{"compound": "ordered Si₀.₂₅Ge₀.₇₅", "space_group": "R3m", "system": "biaxial ε∥ = -1.5%, (0001) plane", "method": "r2SCAN50", "V/N [Å^3/atom]": 21}
{"compound": "NaRhTe2", "space_group": "R-3m", "method": "GW (G₀W₀@HSE06)", "calculated energy band gap [eV]": 1.3}
{"compound": "CoCu₂", "space_group": "P-62m", "method": "r²SCAN", "density [g/cm^3]": 9.049, "average nearest-neighbor distance ⟨dNN⟩ [Å]": 2.417, "cell parameter a [Å]": 6.990, "unit-cell edge length c [Å]": 2.421, "mean first-shell distance at the Cu site [Å]": 2.553}
{"compound": "HfNb₂C₂", "space_group": "C2/m", "method": "r²SCAN", "V/N [Å^3/atom]": 14}